low-density amorphous InGaZnO₄ (5.53 g/cm³), In atom (bonded to 5 O; 3.86 Å from the defect) at interstitial H (charge -1; as H on metal; nearest metals In at 1.8 Å, In at 2.0 Å, In at 3.3 Å, Zn at 3.4 Å and Ga at 3.4 Å) / LAK on r²SCAN geometries (remark: such values missed their lab check, which had only other elements; a learned potential made the glass; usually not the lowest form at this charge) / ¹¹⁵In NQCC (C_Q): -127 MHz
amorphous 3:1:2 indium-gallium-zinc oxide, In atom (with a share of the trapped electrons; neighbours O at 2.13, 2.16, 2.23 and 2.34 Å; nearest metal Ga at 2.55 Å; 1.88 Å from the defect) at an O vacancy (charge 0; the missing O was bonded to 1 In, 1 Ga and 2 Zn; nearest metals Ga at 1.7 Å, In at 1.9 Å, Zn at 2.4 Å, Zn at 2.9 Å and Zn at 2.9 Å) / HSE06 on r²SCAN geometries (remark: such values missed their lab check, which had only other elements; a learned potential made the glass; includes a lasting rearrangement of the glass; the sign means little, as η is near 1) / ¹¹⁵In NQCC (C_Q): 377 MHz / η_Q: 0.90
amorphous 4:1:1 indium-gallium-zinc oxide, In atom (bonded to 6 O at 2.12 to 2.32 Å), pristine, quenched model 4 / HSE06 on r²SCAN geometries (remark: such values missed their lab check, which had only other elements; a learned potential made the glass) / ¹¹⁵In NQCC (C_Q): 237 MHz
amorphous 10:1:1 indium-gallium-zinc oxide, In atom (bonded to 5 O and 1 H; to 5 O without the defect; 1.98 Å from the defect) at interstitial H (charge -1; as H on metal; nearest metals In at 1.9 Å, In at 2.0 Å, Ga at 2.8 Å, Ga at 3.0 Å and In at 3.1 Å) / DFT-r2SCAN (remark: such values missed their lab check, which had only other elements; a learned potential made the glass; usually not the lowest form at this charge) / ¹¹⁵In NQCC (C_Q): 169 MHz / η_Q: 0.75
amorphous 2:1:1 indium-gallium-zinc oxide, In atom (bonded to 5 O; to 4 O without the defect; 2.93 Å from the defect) at interstitial H (charge +1; as a hydroxyl; nearest metals Zn at 2.3 Å, In at 2.6 Å, In at 2.7 Å, In at 2.9 Å and In at 2.9 Å) / HSE06 on r²SCAN geometries (remark: such values missed their lab check, which had only other elements; a learned potential made the glass; the sign means little, as η is near 1) / ¹¹⁵In NQCC (C_Q): -347 MHz
amorphous In-Ga-O with In:Ga = 3:1, In atom (bonded to 4 O; 3.94 Å from the defect) at interstitial H (charge +1; as a hydroxyl; nearest metals In at 2.5 Å, In at 2.7 Å, In at 2.7 Å, In at 2.9 Å and In at 3.2 Å) / LAK on r²SCAN geometries (remark: such values missed their lab check, which had only other elements; a learned potential made the glass) / ¹¹⁵In NQCC (C_Q): -321 MHz